DFT results

compound  case  functional  remark  result
clean m-ZrO2(-111)  C atom (in C9H21O3Ti; bonded to H, O and 2 C; one of 3 alike) of reacted Ti(OiPr)4 (split into C9H21O3Ti (on O and Zr) and C3H7O (on Zr)), adsorbed at an areal density of 0.56/nm²  HSE06 ΔSCF on r²SCAN+rVV10 geometries  not checked against measurements; other products may be lower  core-level C 1s binding-energy shift (relative to C bonded to H, O and 2 C in gaseous Ti(OiPr)4) -0.19 eV
O-vacancy defect near the interface of an amorphous Hf0.5Zr0.5O2 film on amorphous SiO2  1.9 Å into the amorphous SiO2 from interface 1, total charge 0, reaction: Si-Si + H2 → Si-H + H-Si  r²SCAN+rVV10  one path at one site in one model; may include a change elsewhere in the stack; not checked against measurements  energy of the initial state relative to the neutral site alone and H2 in the gas -0.09 eV; energy of the transition state relative to the neutral site alone and H2 in the gas 2.61 eV; energy of the final state relative to the neutral site alone and H2 in the gas 0.56 eV